Computed values

When MoHg6 (space group Fm-3m) is calculated with vdW-DF (remark: doubtful: it includes the strain energy of another functional's geometry), the formation energy is 0.3 eV/atom.
When wurtzite SiGe (space group P63mc) is calculated with optB88-vdW (remark: doubtful: it includes the strain energy of another functional's geometry), the formation energy is 0.1 eV/atom.